Calculated properties

| crystal | symmetry | system | method | calculated energy band gap [eV] |
|---|---|---|---|---|
| InGaAl3P5 | Imm2 | +1% biaxial strain in the (001) plane, other dimensions held | HSE | 2.30 |
| Ag1 Ir1 S2 | R3m, no. 160 | - | HSE | 1.34 |
| BaZnInSn | R3m | - | HSE | 0.00 |
| ordered Ba₀.₅Sr₀.₅Te | R3m, no. 160 | same cell size and shape as BaCaTe₂ | SCAN | 1.89 |
| C1 Sn2 | I4̄m2, no. 119 | - | SOGGA11 | 0.00 |
| As1 Cd4 Cs1 P2 | P4/mmm, no. 123 | same cell size and shape as CsMg₄P₂As | HSE | 1.04 |
| Na1 S1 Te1 Y1 | Cmmm, no. 65 | - | DFT-LDA | 0.91 |
| Ag1 In1 La1 Sr1 | P4mm, no. 99 | - | HSE | 0.00 |
| ordered Sn₀.₅Ge₀.₅S₀.₅Se₀.₅ | R3m, no. 160 | - | HSE | 0.55 |
| Au1 Ca2 O6 Y1 | Fm3̄m, no. 225 | - | DD-r2SCANH | 4.26 |
| Pb1 Si3 | P6̄m2, no. 187 | - | HSE | 0.00 |
| Ga2 Pt1 Ru1 | P4/mmm, no. 123 | - | HSE | 0.00 |